Computed values

SrAu2In (P63/mmc) by r²SCAN -> number of 5d electrons per gold atom in filled states 9.7, normalized first moment of the occupied Au 5d projected density of states about EF -4.64 eV, number of 5s electrons per indium atom in filled states 1.5, normalized first moment of the occupied In 5s projected density of states about EF -5.74 eV, number of 5p electrons per indium atom in filled states 2.6, normalized first moment of the occupied In 5p projected density of states about EF -2.84 eV
BaNd2Sc2O7 (P42/mnm) by r²SCAN shifted to the HSE06 gap -> ordinary index no at 589 nm (E ⊥ c) 2.04, refractive index along the c axis at 589 nm 2.06
NiRh3Zn4 (P4/mmm) by r²SCAN -> rigidity modulus 80.7 GPa, E-modulus 212 GPa, Poisson ratio 0.31, mass per unit volume 10.1 g/cm3, incompressibility K 189 GPa, Ranganathan–Ostoja-Starzewski anisotropy index 0.92
LaNbPt2Sn2 (Pmn21) by r²SCAN -> Nb quadrupolar coupling magnitude 18.9 MHz, frequency of the uppermost Nb NQR line 3.14 MHz
La2OSe2 (P21/c) by r²SCAN with spin–orbit coupling -> SOC-corrected r2SCAN band gap 2.44 eV
Ag3Se2Te (C2/m) by r²SCAN+rVV10 -> ε2 at 3 eV excluding the intraband (Drude) term 6.6, ε2 at 5 eV excluding the intraband (Drude) term 6.7
Nb5Sb2Ta (P-4m2) by r²SCAN -> real relative permittivity (n² − k²) at 633 nm 6.4, ε″(633 nm) 27
Sb5U3V (P63/mcm) by r²SCAN -> DOS at EF 0.59 per eV per atom